SiCl4 adsorbed on AlN(10-10), with one F on each top Al and one H on each top N (coverage 1.08 per nm², intact) was studied in r2SCAN+rVV10, where its deformation energy of the surface equals 0.00 eV, its deformation energy of the adsorbate equals 0.01 eV, its interaction energy of the deformed adsorbate and surface equals -0.48 eV, its nonlocal dispersion term of the adsorption energy equals -0.31 eV, its zero-point energy change on adsorption equals 0.01 eV and its highest harmonic wavenumber of the adsorbate equals 620 cm-1.
Within r2SCAN-D4//ωB97X-D3(BJ), the gas-phase reaction Al(CH3)3 + cyclo[OSiH2OSiH2] → Al(OSiH2OSiH2CH3)(CH3)2 (second reactant: a molecular model of a siloxane ring of two Si; surface modeled: silica) (remark: not checked against measurements; the new group bends back onto the metal, which a surface may not allow) is found to have a reaction enthalpy at 298 K of -204.4 kJ/mol.
Within harmonic transition-state theory on rev-vdW-DF2, CH₃OH* → CH₃O* + H* on the Si-terminated tetragonal MoSi₂(112) surface (remark: this method missed its lab check on barriers) is found to have a log10 of the forward rate constant in s⁻¹ (200 °C) of 10.0, a log10 of the forward rate constant in s⁻¹ (300 °C) of 10.5, a log10 of the forward rate constant in s⁻¹ (400 °C) of 10.8, a log10 of the backward rate constant in s⁻¹ (300 °C, per site at unit coverages) of -1.9 and a log10 of the reaction probability per collision from the gas (300 °C) of -0.4.
Al(CH3)I adsorbed on Mo(111) was studied in rev-vdW-DF2 (remark: some starts fell apart, so it may be short-lived), where its net Bader charge on the adsorbate equals -0.10 e, its work function change on adsorption (one adsorbate per 1.2 nm²) equals -0.03 eV and its highest harmonic wavenumber of the adsorbate equals 2969 cm-1.